Simulation summary

When YGaN₂ (P3̄m1) is calculated with MACE-MPA-0+D3(BJ) (machine-learned potential), the softest optical mode frequency at q = 0 (negative if unstable) is 110.2 cm-1. When Bi4SSeTe4 (Cm) is calculated with PET-MAD-S 1.6+D3(BJ) (machine-learned potential), the softest optical mode frequency at q = 0 (negative if unstable) is 32.64 cm-1. We ran DFT (PBEsol) on PdRu8 (I4/mmm) and found that its softest optical mode frequency at q = 0 (negative if unstable) is 136.7 cm-1. We ran SevenNet-0+D3(BJ) (machine-learned potential) on CAsF₅N₂OSe₂ (P2₁/c) and found that its softest optical mode frequency at q = 0 (negative if unstable) is 28.17 cm-1.